First-principles data

Within r2SCAN, an added Ir atom in a-Ta4N5 (geometry-optimized from the largest cavities, site average) (remark: this method missed its lab check; a learned potential made the glass; the glass settled further at some sites; single hops understate the barrier to diffusion) is found to have an Em of the easiest single hop of 1.42 eV and a saddle-point solution energy of the lowest-barrier hop vs. bulk Ir of 2.27 eV.